Computed values

[r2SCAN] Ti4VIr5 [Pmmm]: vanadium electric field gradient (Vzz) = -1.20 ×10²¹ V/m², ηQ(V) = 0.97, absolute value of eQV_zz/h at the vanadium nucleus = 1.50 MHz, highest pure quadrupole resonance frequency of vanadium = 0.290 MHz
[r2SCAN] AsSSc4Se2 [P2/m]: arsenic electric field gradient (Vzz) = 0.36 ×10²¹ V/m², ηQ(As) = 0.15, absolute value of eQV_zz/h at the arsenic nucleus = 2.71 MHz, highest pure quadrupole resonance frequency of arsenic = 1.36 MHz, sulfur electric field gradient (Vzz) = -0.53 ×10²¹ V/m², ηQ(S) = 0.44